Calculated properties

Compound & Space group & Functional & Result \\
\hline
La2CuAu3Al4 & P-4m2 & r2SCAN meta-GGA & mean Bader charge (La) 1.59 e; mean Bader charge (Cu) -0.98 e; mean Bader charge (Au) -2.69 e; mean Bader charge (Al) 1.47 e \\
BaCoTeO6 & #5 & r2SCAN+U & mean Bader charge (Ba) 1.71 e; mean Bader charge (Co) 1.69 e; mean Bader charge (Te) 3.39 e; mean Bader charge (O) -1.13 e \\
ZrCu3Ge2 & #12 & r2SCAN meta-GGA & mean Bader charge (Zr) 1.57 e; mean Bader charge (Cu) -0.07 e; mean Bader charge (Ge) -0.68 e \\
GdNi5Si3 & Pnma & r2SCAN meta-GGA & mean Bader charge (Gd) 1.57 e; mean Bader charge (Ni) -0.40 e; mean Bader charge (Si) 0.14 e \\
Y2Au3Zn2 & #63 & r2SCAN meta-GGA & mean Bader charge (Y) 1.81 e; mean Bader charge (Au) -1.33 e; mean Bader charge (Zn) 0.18 e \\
BaSrZn2O2Se2 & #156 & r2SCAN meta-GGA & mean Bader charge (Ba) 1.50 e; mean Bader charge (Sr) 1.58 e; mean Bader charge (Zn) 0.93 e; mean Bader charge (O) -1.40 e; mean Bader charge (Se) -1.08 e \\
Li2AgAsI6 & R3 & r2SCAN+rVV10 & mean Bader charge (Li) 0.91 e; mean Bader charge (Ag) 0.40 e; mean Bader charge (As) 0.65 e; mean Bader charge (I) -0.48 e \\
Ba4RhPt & #14 & r2SCAN meta-GGA & mean Bader charge (Ba) 0.92 e; mean Bader charge (Rh) -1.91 e; mean Bader charge (Pt) -1.79 e \\
Zr3Pt3In2Al & Amm2 & r2SCAN meta-GGA & mean Bader charge (Zr) 1.72 e; mean Bader charge (Pt) -2.38 e; mean Bader charge (In) 0.09 e; mean Bader charge (Al) 1.80 e \\
KCdScCl6 & #163 & r2SCAN+rVV10 & mean Bader charge (K) 0.88 e; mean Bader charge (Cd) 1.24 e; mean Bader charge (Sc) 2.03 e; mean Bader charge (Cl) -0.69 e \\
Nb2Cr3Ir & #194 & r2SCAN meta-GGA & mean Bader charge (Nb) 0.93 e; mean Bader charge (Cr) 0.08 e; mean Bader charge (Ir) -2.10 e \\
CeIrH4 & #15 & r2SCAN meta-GGA & mean Bader charge (Ce) 1.87 e; mean Bader charge (Ir) -0.38 e; mean Bader charge (H) -0.37 e \\